Calculated properties

AlGaN2 [P3m1, No. 156] / PW91 (remark: doubtful: it includes the strain energy of another functional's geometry) / total energy with respect to the Pmn21 structure 3.53 meV/atom